Simulation summary

AlN(10-10), with one F on each top Al and one H on each top N, B atom (in BCl2; bonded to 2 Cl, and to F of the surface) of reacted BCl3 (split into BCl2F (with F from the slab, with no bond to the surface) and Cl (on Al)), coverage 1.08 per nm² / HSE06 ΔSCF on r²SCAN+rVV10 geometries (remark: its lab check passed, but had no case like this; other products may be lower) / B 1s BE (vs. E_vac of the adsorbate-free surface, one-point calibration to experiment): 200.28 eV
ZnO(10-10) (wurtzite), hydroxylated, with 3.0 terminal OH/nm², 3.0 bridging OH/nm² and 3.0 H2O/nm², B atom (in BCl2; bonded to 2 Cl, and to 2 O of the surface) of the adsorbed product of the step O-H* + BCl3 → O-BCl2* + HCl, coverage 0.75 per nm² / HSE06 ΔSCF on r²SCAN+rVV10 geometries (remark: its lab check passed, but had no case like this; the product may have lower forms) / B 1s BE (vs. E_vac of the adsorbate-free surface, one-point calibration to experiment): 197.62 eV
clean m-HfO2(001), B atom (bonded to 3 F, and to O of the surface) of intact adsorbed BF3, coverage 0.95 per nm² / r²SCAN ΔSCF on r²SCAN+rVV10 geometries (remark: its lab check passed, but had no case like this; the surface is metastable, as it has a lower form; partly dissociated, with a bond stretched by over 18%; at best metastable, as a reacted form is lower; a bond of the surface opens) / B 1s BE (vs. E_vac of the adsorbate-free surface, one-point calibration to experiment): 200.11 eV